DFT results

In6AlAs6P [R3m], -2% biaxial strain in the (0001) plane by hybrid DFT (HSE06) -> strain normal to the (0001) plane 1.179 %
C11H8BrN3O [P-1], at 4 GPa by r²SCAN+rVV10 -> hole mass (harmonic mean over directions) 1.757 m_e
ScCu$_2$Al$_3$ [P6/mmm] by DFT-PBEsol -> bulk modulus 110 GPa
CeCoSi [P4/nmm] by WC -> density of states within about 0.2 eV of the Fermi level 2.756 states/eV per atom, largest spin moment on one atom 0.000 μB
MgHg3S2TeSe [Pm] by PET-OMat-S (machine-learned potential) -> volume 29.3 Å³ per atom
BaAl$_2$Fe$_2$O$_7$ [P6$_3$/m], at 4.5 GPa by TASK -> largest spin moment on one atom 4.260 μB
C$_8$H$_4$Cl$_2$N$_2$ [C2/c], at 4 GPa by r²SCAN+D3(BJ)-ATM -> hole mass (harmonic mean over directions) 1.308 m_e
MnNi$_2$Al [Cmmm], constrained to the MnPt$_2$Al lattice by PBEsol+DMFT -> calculated band gap 0.00 eV
BaNiO2 [Cmcm], +0.8% biaxial strain in the (100) plane by DFT-PBEsol (remark: doubtful) -> mean electron effective mass 1.36 electron masses
BaLuCuS2Se [Cmcm] by vdW-DF2 -> mean electron effective mass 0.64 electron masses
C$_8$H$_6$ClN [P$\bar{1}$] by r²SCAN+D3(BJ) -> calculated band gap 3.80 eV
Ta3V4 [I4/mmm] by DFT (r2SCAN) -> elastic constant C33 275.8 GPa, elastic constant C44 34.76 GPa, Poisson's ratio (Hill average) 0.397, longitudinal speed of sound in a polycrystal 4.687 km/s, transverse speed of sound in a polycrystal 1.938 km/s, elastic Debye temperature 262.6 K
PuAu$_5$ [P6/mmm] by SCAN+rVV10 -> calculated band gap 0.00 eV
Ni$_2$AgSn$_6$ [C2/m] by SevenNet-l3i5 (machine-learned potential) -> lowest optical phonon at the zone centre (negative if imaginary) 43.13 cm⁻¹
In$_3$GaP$_2$Sb$_2$ [Amm2] by MVS -> calculated smallest direct gap 0.546 eV
alpha-NbPt$_3$ by WC -> density of states within about 0.2 eV of the Fermi level 0.602 states/eV per atom
BaSrAg$_2$O$_8$ [P1] by DFT (r2SCAN) -> volume 15.1 Å³ per atom
C$_{16}$H$_4$F$_6$P$_2$S$_2$ [P$\bar{1}$] by HSE06+D3(BJ) -> calculated smallest direct gap 2.384 eV
LaTi$_2$B$_2$ [I4/mmm] by OFR2 -> density of states within about 0.2 eV of the Fermi level 0.718 states/eV per atom
C$_3$H$_{20}$N$_4$S$_{10}$ [Fmm2] by r²SCAN+rVV10 -> volume 13.5 Å³ per atom
Nb$_2$Pt$_2$GeSi [Pmc2$_1$], constrained to the Nb$_2$Ni$_2$GeSi lattice by OFR2 -> density of states within about 0.4 eV of the Fermi level 0.508 states/eV per atom
Nb$_2$PbC [P6$_3$/mmc], constrained to the Nb$_2$GaC lattice by DFT-PBEsol -> density of states within about 0.2 eV of the Fermi level 0.405 states/eV per atom
C3H12AlN [R3m], +3.6% biaxial strain in the (11-20) plane by rVV10 -> mean electron effective mass 1.56 electron masses
molybdenum disulfide [P$\bar{6}$m2], ε$_{biax}$ = +3% in the (0001) plane by DD-RSH-CAM -> calculated band gap 1.15 eV
Mn$_2$IrRh$_2$PtAl$_2$ [P$\bar{4}$m2], P$\bar{4}$m2 chemical order, 67% hetero-pairs by DFT (r2SCAN) -> density of states within about 0.4 eV of the Fermi level 0.231 states/eV per atom, spin polarisation near the Fermi level 54.35 %, largest spin moment on one atom 3.914 μB, energy relative to the P-4m2 order with 100% unlike pairs 9.309 meV/atom
HfZrTiSiSe8 [I-4] by DFT (r2SCAN) -> volume 22.6 Å³ per atom
SrCaSc$_4$O$_8$ [Amm2] by DFT (r2SCAN) -> density 4.198 g/cm³, mean distance to the nearest neighbour 2.136 Å, lattice constant a 10.52 Å, lattice constant b 3.153 Å, lattice constant c 10.39 Å, mean distance from the Sc site to its 6 nearest neighbours 2.148 Å
americium oxybromide, 2D sheet by LDA+U+SOC -> calculated band gap 2.01 eV
Cs2RbAsF6 [Fm-3m], -2.4% biaxial strain in the (110) plane by DFT-PBEsol -> energy relative to the unstrained cell 3.981 meV/atom, mean in-plane stress, positive in tension -1.355 GPa
hexagonal InGaO3 [P63/mmc] by hybrid DFT (HSE06) -> calculated smallest direct gap 3.527 eV [measured: InGaO3 (β-Ga2O3 type, C2/m): band gap = 3.3 eV (approximate)]
Ga$_3$AlSe$_2$S$_2$ [P3m1], under uniaxial strain of +2.4% in the [1$\bar{1}$00] direction by HSE06+D3 -> mean transverse strain -0.485 %
cubic lanthanum gallate by DFT (LDA) (remark: doubtful) -> hole mass (harmonic mean over directions) 0.913 m_e